First-principles data

Compound  System  Functional  Remark  Result
cobalt cluster (n = 6) on a monolayer MoTe2 support  most stable 3D or vertical isomer  r2SCAN+rVV10  an atom lies within the surface  smallest Co-Co separation within the cluster 2.23 Å; nearest-neighbour distance to surface Mo 2.41 Å; cluster net charge from Bader analysis 0.05 e; Hirshfeld net spin population N↑ − N↓ of the cluster 9.8 μ_B; E_adh (vs. isolated cluster at its as-adsorbed geometry, positive if bound) 4.89 eV
4-atom Co cluster on the bare α-MoO3(010) surface  most stable 3D or vertical isomer  r2SCAN+rVV10  may include a change of the surface itself; an atom lies within the surface  smallest Co-Co separation within the cluster 2.36 Å; nearest-neighbour distance to surface O 1.84 Å; cluster net charge from Bader analysis 3.48 e; Hirshfeld net spin population N↑ − N↓ of the cluster 6.6 μ_B; E_adh (vs. isolated cluster at its as-adsorbed geometry, positive if bound) 9.14 eV